DD-RSH-CAM gives Be on In's site in InAl7N8 (space group Cm) (an ordered alloy) (remark: a lower state may be missing; this method missed its lab check on levels) a full width at half maximum of the emission band at room temperature for electron capture at charge 0 of 0.72 eV.
HSE06 predicts that sodium on the silicon site (Na_{Si}) in 4H-carborundum (on the 2a site with 4 C neighbours at a mean 1.88 Å) has a full width at half maximum of the emission band at room temperature for electron capture at charge 0 of 0.40 eV.
DD-RSH-CAM predicts that interstitial W in beta-Ga2O3 (space group C2/m) (remark: a lower state may be missing; this method missed its lab check on levels) has a full width at half maximum of the emission band at room temperature for hole capture at charge +4 of 0.74 eV.
HSE06 gives ruthenium on the niobium site (Ru_{Nb}) in B-niobia a full width at half maximum of the emission band at room temperature for hole capture at charge -1 of 0.62 eV.
DD-RSH-CAM gives boron on the hafnium site (B_{Hf}) in hafnon (hafnium(IV) silicate) (remark: this method missed its lab check on levels) a full width at half maximum of the emission band at room temperature for electron capture at charge 0 of 0.91 eV.
DD-RSH-CAM predicts that chromium on the scandium site (Cr_{Sc}) in ordered Sc0.125Al0.875N (space group Cm, #8) (an ordered alloy) (remark: this method missed its lab check on levels) has a full width at half maximum of the emission band at room temperature for electron capture at charge +1 of 0.75 eV.
DD-RSH-CAM gives Ti on In's site in ZnInGaO4 (space group R3m) (remark: this method missed its lab check on levels) a full width at half maximum of the emission band at room temperature for hole capture at charge 0 of 0.73 eV.
HSE06 gives Ge on Zr's site in HfZrO4 (space group Cmmm) (remark: a charge may not be stable) a full width at half maximum of the emission band at room temperature for electron capture at charge +1 of 0.75 eV.